Calculated properties

| crystal | system | theory | remark | result |
|---|---|---|---|---|
| thermal ALD of TiSi2 on Si-terminated C54 TiSi2(111) using Ti(N(CH3)2)4 followed by SiH2Cl2 | doses: 10 Pa for 2 s then 100 Pa for 10 s, with 5 s purges | a mean-field microkinetic model on r²SCAN+rVV10//rev-vdW-DF2 (worse than guessing on published processes) | this model missed its lab check; growth from the precursor alone may be false; the model has no sink for the precursor's carbon, so any that stays limits growth; some by-products' volatility is assumed; saturation is unsure, as dense layers rebuild the surface; no growth of TiSi2, with solid SiC favoured; that may be false, as this functional puts deposition too far uphill; the precursor alone deposits more if its residues can form a compound | net growth per cycle (GPC) of Ti at 300 °C 0.00 atoms/nm²; net growth per cycle (GPC) of Si at 400 °C 0.00 atoms/nm²; net growth per cycle (GPC) of Ti at 400 °C 0.00 atoms/nm² |
| thermal ALD of TiAl on Al-terminated γ-TiAl(110) from Ti(N(CH3)2)4, then AlH(CH3)2 | doses: 10 Pa for 2 s then 100 Pa for 10 s, with 5 s purges | a mean-field microkinetic model on rev-vdW-DF2 (worse than guessing on published processes) | this model missed its lab check; the model has no sink for the precursor's carbon, so any that stays limits growth; some by-products' volatility is assumed; saturation is unsure, as dense layers rebuild the surface; the cycles deposit an excess of the co-reactant's metal, with solid AlN favoured; the co-reactant alone keeps depositing its own metal | net growth per cycle (GPC) of Ti at 400 °C 0.00 atoms/nm² |